According to DFT (r2SCAN), Li2Ti2O3 (space group R-3m) has a binding energy of a hydrogen-like donor of 102.8 meV, an orbital radius of a hydrogen-like donor of 3.5 Å, a binding energy of a hydrogen-like acceptor of 17.9 meV, an orbital radius of a hydrogen-like acceptor of 19.9 Å and a static permittivity that screens a point charge of 20.1.